PbCdSSe (P4/mmm) | rSCAN | DOS within ~0.2 eV of EF: 0.117 states/eV per atom
Sn7C (P-43m) | LAK | DOS within ~0.2 eV of EF: 0.221 states/eV per atom
B2NSb (P3m1) | DFT-LDA | DOS within ~0.2 eV of EF: 0.231 states/eV per atom | average Fermi velocity: 4.206 10⁵ m/s
B2 cobalt monoaluminide (Pm-3m) | revPBE | DOS within ~0.2 eV of EF: 0.441 states/eV per atom | average Fermi velocity: 2.741 10⁵ m/s
AlNbAs2Cl2 (P2/m) | WC | DOS within ~0.2 eV of EF: 0.480 states/eV per atom
ZrWC2 (Pmm2), -2% uniaxial strain along [001] | WC | DOS within ~0.2 eV of EF: 0.739 states/eV per atom | average Fermi velocity: 3.005 10⁵ m/s
MoNbCN (R3m) | r2SCAN meta-GGA | DOS within ~0.2 eV of EF: 0.371 states/eV per atom
ordered W0.5Mo0.5 (Cmmm), -0.75% biaxial strain in the (010) plane | LAK | DOS within ~0.2 eV of EF: 0.433 states/eV per atom | average Fermi velocity: 8.032 10⁵ m/s | half-trace of the in-plane stress tensor (compression negative): -3.696 GPa